Calculated properties

formula & case & method & remark & E_seg at the most stable site vs. the same site type in bulk Al3Sc (negative if bound) [eV] \\
\hline
substitutional Ti on the Sc sublattice at the Σ11 (113)[1-10] symmetric tilt boundary in L12 Al3Sc & solute coverage of 0.9 nm⁻² & DFT (r2SCAN) & not checked against measurements & -0.18 \\